DFT results

A (110)-oriented surface of RuCrNbTa [P4mm, tetragonal] (slab thickness = 6.6 Å) was studied in HSE06, where its magnetic moment equals 0.46 Bohr magnetons per atom.

A thin (010)-oriented layer of Ag₃PtMg₂O₆ (t_film ≈ 14 Å, surface ∥ parent {11-20}_hex, Ca replacing the outermost Mg) was studied in HISS, where its theoretical band gap equals 0.00 eV.

A neutral platinum vacancy (site 2 of 2) in NiPt₄RuGe₄ [Amm2, orthorhombic] (30-atom supercell) was studied in PBEsol, where its density of states within about 0.4 eV of the Fermi energy equals 0.482 states/eV per atom.

Within PBEsol, a neutral Ni vacancy in Co5Ni [P-62m] (36-atom cell) is found to have a density of states within about 0.4 eV of the Fermi energy of 0.967 states/eV per atom, a degree of spin polarisation around EF of -52.31 %, a net μ_spin per cell of 51.98 μ_B and a largest on-site spin moment of 1.700 μ_B.

Within PBEsol, a neutral germanium vacancy (next to 2 Ge and 2 Sn) in ordered Sn₀.₂₅Ge₀.₇₅ [Cmcm, orthorhombic] (32-atom supercell) is found to have a density of states within about 0.4 eV of the Fermi energy of 0.241 states/eV per atom.

Oxygen-site nitrogen (2-fold site) in SbTaO₄ [Pnna, orthorhombic] (doped with 6.25% nitrogen) was studied in r²SCAN, where its net μ_spin per cell equals 1 μ_B and its largest on-site spin moment equals 0.691 μ_B.

The (100) surface of Y3Pd2 [P4/mbm] (15.4 Å film) was studied in optB88-vdW, where its work function equals 3.56 eV.

Within PET-OMat-S (machine-learned potential), MgMnZn6 [Amm2] (remark: doubtful: it relaxed to a cell whose proportions differ from the given one's by over 8%) is found to have a ΔHf of 0.00 eV/atom.

Within rMS-RPBEl, a neutral potassium vacancy in scheelite-type ReKO₄ (24-atom supercell) is found to have a net μ_spin per cell of 0.999 μ_B and a largest on-site spin moment of 0.155 μ_B.

A neutral Au vacancy (site 2 of 3) in Au5Ag [P4/mmm] (24-atom cell) was studied in HSE06, where its density of states within about 0.4 eV of the Fermi energy equals 0.253 states/eV per atom.

Within PET-OMAD-S (machine-learned potential), a (010)-oriented surface of RuHf₂Si₂ [C2/m, monoclinic] (slab thickness = 8.0 Å) is found to have a surface energy σ of 2.44 J m⁻².

Within OFR2, a neutral scandium antisite on the platinum site (site 2 of 4) in Pt₇ScCa₂P₃ [I4̄m2, tetragonal] (26-atom supercell) is found to have a density of states within about 0.4 eV of the Fermi energy of 0.348 states/eV per atom.

ordered Ba₀.₅Sr₀.₅Te [R3m, rhombohedral] was studied in r²SCAN+D4, where its me* equals 0.51 m₀.

Within BEEF-vdW, a (101̄0)-oriented surface of InCuLu [P6̄2m, hexagonal] (slab thickness = 18.9 Å) (remark: doubtful: it includes the strain energy of another functional's geometry) is found to have a surface energy σ of 1.32 J m⁻².

CaCO₃ [P1̄, triclinic] was studied in mBEEF (remark: doubtful: it includes the strain energy of another functional's geometry), where its ΔHf equals -2.53 eV/atom. Experimentally, CaCO3 (R-3c) has a formation enthalpy of -1207.6 kJ/mol (298 K).

Niobium-site titanium in beta-Nb₂C [P3̄1m, trigonal] (on 1 of 18 sublattice sites) was studied in r²SCAN+rVV10, where its density of states within about 0.4 eV of the Fermi energy equals 0.485 states/eV per atom.

Within HSE06, zirconium-site tungsten in AlB2-type ZrB₂ (on 1 of 8 sublattice sites) is found to have a density of states within about 0.4 eV of the Fermi energy of 0.142 states/eV per atom.

A neutral hafnium self-interstitial in AlNbHf₂ [Cmcm, orthorhombic] (32-atom cell, chemical potentials of the pure elements) was studied in r²SCAN, where its energy of formation equals 4.66 eV.

The (100) surface of MgPtIn [I4mm] (15.6 Å film) was studied in r²SCAN, where its density of states within about 0.2 eV of the Fermi energy equals 0.247 states/eV per atom.

The (110) surface of CrIrGa2 [Fm-3m] (4.3 Å film) was studied in PBEsol, where its work function equals 4.74 eV.

Within BEEF-vdW, a neutral cobalt antisite on the manganese site in CoMn₂Mo [Fm3̄m, cubic] (32-atom cell, chemical potentials of the pure elements) (remark: doubtful: it includes the strain energy of another functional's geometry) is found to have an energy of formation of 0.51 eV.

Within r²SCAN, a (112̄0)-oriented surface of Ni₃Pt₃Co [R3m, rhombohedral] (slab thickness = 5.3 Å) (remark: doubtful: it includes the strain energy of another functional's geometry) is found to have a surface energy σ of 2.11 J m⁻².

Within r²SCANh, Zn6SSe2Te3 [Cm] is found to have a theoretical widest DOS gap near the Fermi level EF of 1.463 eV and a theoretical energy gap between occupied and unoccupied states of 1.463 eV.

Within rev-vdW-DF2, a two-dimensional structure of TiPt₃TeSe₇ [Cm, monoclinic] (2L) (remark: doubtful) is found to have an E_vac − E_CBM of 5.46 eV.